Calculated properties

ordered Hf0.75Ti0.25SiO4 in #115 | r2SCAN | shear modulus μ 113 GPa | Young modulus 292 GPa
Au2Zr5N4 in #164 | r2SCAN | formation energy per atom -1.50 eV/atom
pyrite-type RuTe2 | r²SCAN+rVV10 | shear modulus μ 88 GPa | Young modulus 213 GPa
PrLuO2I2 in #99 | r2SCAN | density 6.58 g/cm³ | formation energy with respect to competing phases 31 meV atom⁻¹
Mo10As7 in Pm | r2SCAN | formation energy per atom -0.15 eV/atom
CaZr2ON2 in #139 | r2SCAN | mean atomic volume 12.5 Å3/atom
As2OS2(010) surface in #14, against: water | band alignment (HSE06, as a correction to r²SCAN+rVV10) | band-edge margin for hydrogen production at pH 7 with the HSE06 hybrid functional 0.87 eV | VBM offset below the O₂/H₂O redox level at pH 7 (HSE06) 1.16 eV | HSE06 limiting driving force for water splitting at pH 7 on the most stable surface 0.87 eV
Mg12Cd5SnSe6S12 in #8 | HSEsol | calculated band-gap energy (incl. SOC) 1.84 eV | density 3.46 g/cm³ | formation energy with respect to competing phases 90 meV atom⁻¹
TlZr4O2N3 in #166 | r2SCAN | density 7.53 g/cm³ | cohesive energy (E_coh) 6.63 eV/atom | DOS(EF) 0.323 per eV per atom
LaRuAl in #129 | r2SCAN | mean atomic volume 21.4 Å3/atom
CsNiV3O9 in P-6c2 | r2SCAN | compression modulus 52 GPa
MnCo4Al5(001) surface in #123 | r2SCAN | surface energy γ 1.86 J/m^2
Ir3B in P63/mmc, (0001) surface, slab: large | r2SCAN | meta-GGA (r2SCAN) adsorption energy for *N -1.11 eV | meta-GGA (r2SCAN) adsorption energy for *O -0.09 eV | r²SCAN adsorption energy difference ΔE_N* − ΔE_O* -1.02 eV
NbS in #129 | RPA on RPBE's orbitals, for r²SCAN+rVV10's lowest face | γ_RPA 0.49 J/m^2
Y3CuSnS7 in P63 | HSE06 | calculated minimum vertical gap between the valence and conduction bands 2.55 eV | calculated band-gap energy (incl. SOC) 2.55 eV
Ba13B66 in #123 | r²SCAN+rVV10 | formation energy per atom -0.48 eV/atom